Computed values

| Formula | System | Theory | Remark | Result |
|---|---|---|---|---|
| atomic H adsorbed on Al-terminated θ-CuAl2(001) precovered with 13.7 H per nm² | simulation cell of 1.83 nm² in the surface plane | rev-vdW-DF2 | the surface itself rearranges; may include a further rebuilding of the surface | net Bader charge on the adsorbate -0.47 e; work function change on adsorption -0.07 eV; highest harmonic wavenumber of the adsorbate 1509 cm-1 |
| atomic I adsorbed on Si-terminated MnP-type RhSi(011) (axes b < a < c) precovered with 8.8 I per nm² | 1.58 nm² cell | rev-vdW-DF2 | the layer rearranges into a higher form than its reference, and a lower one may exist | net Bader charge on the adsorbate -0.34 e; work function change on adsorption -0.02 eV; highest harmonic wavenumber of the adsorbate 98 cm-1 |
| Ru(CH3)Cp(CO)2 adsorbed on Ru(0001) precovered with 7.5 NH per nm² | simulation cell of 1.59 nm² in the surface plane | rev-vdW-DF2 | the layer has a lower arrangement that the search missed | net Bader charge on the adsorbate -1.03 e; work function change on adsorption -0.08 eV; highest harmonic wavenumber of the adsorbate 3163 cm-1 |
| MeOH adsorbed on β-Si3N4(0001) with 6.0 Si-H and 6.0 NH per nm² | undissociated, 0.67 molecules/nm² | r2SCAN+rVV10 | - | net Bader charge on the adsorbate -0.02 e; vacuum level shift on adsorption -0.06 eV |
| SiHCl2 adsorbed on Si-terminated CoSi2(111) precovered with 1.3 iPr-amd per nm² | 1.49 nm² cell, iPr-amd: N,N'-diisopropylacetamidinate | rev-vdW-DF2 | - | net Bader charge on the adsorbate -0.28 e; work function change on adsorption 0.12 eV; highest harmonic wavenumber of the adsorbate 2182 cm-1 |
| acetylacetone (enol) adsorbed on bare Ag(111) | coverage 0.87 per nm², intact | r2SCAN+rVV10 | - | net Bader charge on the adsorbate -0.05 e; work function change on adsorption -0.76 eV |
| CH3 adsorbed on Mo(321) already carrying 2.7 CH2CHCH2 adsorbates per square nanometre | simulation cell of 1.11 nm² in the surface plane | rev-vdW-DF2 | - | net Bader charge on the adsorbate -0.50 e; work function change on adsorption -0.01 eV; highest harmonic wavenumber of the adsorbate 2952 cm-1 |
| CH3 adsorbed on Si-terminated tetragonal MoSi2(112) precovered with 9.7 CO per nm² | 1.24 nm² cell | rev-vdW-DF2 | the surface itself rearranges; the layer rearranges into a higher form than its reference, and a lower one may exist; an adsorbed state may be short-lived; the layer has a lower arrangement that the search missed; may include a further rebuilding of the surface | net Bader charge on the adsorbate -0.55 e; work function change on adsorption -0.37 eV; highest harmonic wavenumber of the adsorbate 3065 cm-1 |
| AlH(CH3)2 adsorbed on Al-terminated γ-TiAl(110) precovered with 7.3 I per nm² | 1.37 nm² cell | rev-vdW-DF2 | the surface itself rearranges; the layer rearranges into a lower form than its reference; an adsorbed state may be short-lived; the layer has a lower arrangement that the search missed; the search may have missed a lower arrangement of the layer; may include a further rebuilding of the surface | net Bader charge on the adsorbate -0.06 e; work function change on adsorption -0.12 eV; highest harmonic wavenumber of the adsorbate 3029 cm-1 |
| SiH3 adsorbed on Pt(111) | - | rev-vdW-DF2 | - | net Bader charge on the adsorbate 0.56 e; work function change on adsorption (one adsorbate per 1.29 nm²) -0.12 eV; highest harmonic wavenumber of the adsorbate 2128 cm-1 |
| atomic H adsorbed on Ru/Si-terminated CsCl-type RuSi(110) precovered with 6.2 CO per nm² | simulation cell of 0.97 nm² in the surface plane | rev-vdW-DF2 | - | net Bader charge on the adsorbate -0.16 e; work function change on adsorption 0.03 eV; highest harmonic wavenumber of the adsorbate 1842 cm-1 |
| atomic O on Mo3Si(110), Si termination, precovered by 17.7 Si per nm² | simulation cell of 1.35 nm² in the surface plane | rev-vdW-DF2 | the search may have missed a lower arrangement of the layer | net Bader charge on the adsorbate -1.61 e; work function change on adsorption 0.06 eV; highest harmonic wavenumber of the adsorbate 639 cm-1 |
| W(CO)6 on the bare Ta-terminated θ-TaN(0001) surface | undissociated, 1.12 molecules/nm² | r2SCAN+rVV10 | the surface is metastable, as it has a lower form | net Bader charge on the adsorbate -5.60 e; work function change on adsorption 0.00 eV |
| SiH2(NMe2)2 adsorbed on Si(111), with one H on each top Si atom | undissociated, 0.87 molecules/nm² | r2SCAN+rVV10 | - | net Bader charge on the adsorbate 0.00 e; vacuum level shift on adsorption 0.24 eV |
| IrF6 adsorbed on Ir(111) already carrying 4.8 C2H5 adsorbates per square nanometre | simulation cell of 1.03 nm² in the surface plane | rev-vdW-DF2 | - | net Bader charge on the adsorbate -1.48 e; work function change on adsorption 1.60 eV; highest harmonic wavenumber of the adsorbate 603 cm-1 |
| NF3 adsorbed on fluorinated rutile SnO2(110), with 4.7 terminal F and 4.7 bridging F per nm² | coverage 0.78 per nm², intact | r2SCAN+rVV10 | - | net Bader charge on the adsorbate 0.01 e; vacuum level shift on adsorption -0.16 eV |
| Al(CH3) adsorbed on the Al-terminated Ni2Al3(10-11) surface | - | rev-vdW-DF2 | - | net Bader charge on the adsorbate 0.35 e; work function change on adsorption (one adsorbate per 1.21 nm²) 0.21 eV; highest harmonic wavenumber of the adsorbate 3022 cm-1 |
| acetic acid adsorbed on bare amorphous HfO2 | undissociated, 0.84 molecules/nm² | r2SCAN+rVV10 | one small patch, and a learned potential made the glass; at best metastable, as a reacted form is lower in r2SCAN+rVV10 | net Bader charge on the adsorbate -0.01 e; vacuum level shift on adsorption -0.47 eV |
| Zr(cyclo[C(CH3)CHCCHCH])(MeCp) adsorbed on Al-terminated D023-ZrAl3(110) | - | rev-vdW-DF2 | an adsorbate's ring lies on the surface, and has nearly left its metal | net Bader charge on the adsorbate -0.48 e; work function change on adsorption (one adsorbate per 2.45 nm²) -0.32 eV; highest harmonic wavenumber of the adsorbate 3143 cm-1 |
| MeOH adsorbed on amorphous Ta2O5 with 4.7 OH per nm² | undissociated, 0.79 molecules/nm² | r2SCAN+rVV10 | one small patch, and a learned potential made the glass; the surface is metastable, as it has a lower form | net Bader charge on the adsorbate 0.06 e; vacuum level shift on adsorption -0.13 eV |
| C2H5 adsorbed on Rh(100) | - | rev-vdW-DF2 | - | net Bader charge on the adsorbate -0.12 e; work function change on adsorption (one adsorbate per 1.16 nm²) -0.40 eV; highest harmonic wavenumber of the adsorbate 2998 cm-1 |
| SiH2Cl2 adsorbed on Si-terminated tetragonal WSi2(112) precovered with 4.8 CH3 per nm² | simulation cell of 1.24 nm² in the surface plane | rev-vdW-DF2 | - | net Bader charge on the adsorbate -0.01 e; work function change on adsorption 0.24 eV; highest harmonic wavenumber of the adsorbate 2212 cm-1 |
| CoCp(CO)2 adsorbed on GaN(0001), with OH on three in four of the top Ga atoms and H2O on the rest | undissociated, 0.95 molecules/nm² | r2SCAN+rVV10 | the slab has an unscreened polarization field; the surface is metastable, as it has a lower form | net Bader charge on the adsorbate 0.02 e; vacuum level shift on adsorption -0.47 eV |
| Hf(cyclo[CCHCHCHCH])Cp adsorbed on Si-terminated HfSi(210) (axes b < c < a) | - | rev-vdW-DF2 | - | net Bader charge on the adsorbate -0.57 e; work function change on adsorption (one adsorbate per 2.14 nm²) -0.74 eV; highest harmonic wavenumber of the adsorbate 3163 cm-1 |
| EtSH adsorbed on hydroxylated α-Al2O3(0001), with 5.1 terminal OH and 5.1 bridging OH per nm² | undissociated, 0.73 molecules/nm² | r2SCAN+rVV10 | - | net Bader charge on the adsorbate 0.06 e; vacuum level shift on adsorption -0.38 eV |
| Pt(MeCp)Me3 adsorbed on fluorinated anatase TiO2(101), with 5.2 terminal F and 5.2 bridging F per nm² | undissociated, 0.86 molecules/nm² | r2SCAN+rVV10 | the gap nearly closes, so it's sensitive to the cell and method | net Bader charge on the adsorbate 0.49 e; vacuum level shift on adsorption -1.76 eV; magnitude of the adsorbate's Hirshfeld spin moment 0.48 μB |
| atomic H adsorbed on Si-terminated TaSi2(10-12) precovered with 6.5 I per nm² | 1.53 nm² cell | rev-vdW-DF2 | the surface itself rearranges; the search may have missed a lower arrangement of the layer | net Bader charge on the adsorbate -0.42 e; work function change on adsorption 0.03 eV; highest harmonic wavenumber of the adsorbate 1303 cm-1 |
| Ti(N(CH3)2)Cl2 adsorbed on Si-terminated C49-TiSi2(021) (axes a < c < b) | - | rev-vdW-DF2 | - | net Bader charge on the adsorbate -0.17 e; work function change on adsorption (one adsorbate per 1.36 nm²) -0.26 eV; highest harmonic wavenumber of the adsorbate 3032 cm-1 |
| Ti(CH2)(CH3)(ads) on Ti5Si3(0001) with Si/Ti termination | - | rev-vdW-DF2 | the program warned about an electronic state; some starts fell apart, so it may be short-lived | net Bader charge on the adsorbate -0.62 e; work function change on adsorption (one adsorbate per 1.44 nm²) -0.44 eV; highest harmonic wavenumber of the adsorbate 2988 cm-1 |
| Ni(111) with adsorbed Ni(C2H4)Cl | - | rev-vdW-DF2 | - | net Bader charge on the adsorbate -0.25 e; work function change on adsorption (one adsorbate per 0.85 nm²) -0.62 eV; highest harmonic wavenumber of the adsorbate 3105 cm-1 |
| HNMe2 adsorbed on InP(100)-(2×2), ending in P dimers with one H each | undissociated, 0.72 molecules/nm² | r2SCAN+rVV10 | - | net Bader charge on the adsorbate 0.05 e; vacuum level shift on adsorption -0.45 eV |
| RuCp2 adsorbed on bare rutile GeO2(110) | coverage 0.93 per nm², intact | r2SCAN+rVV10 | - | net Bader charge on the adsorbate 0.36 e; vacuum level shift on adsorption -2.40 eV |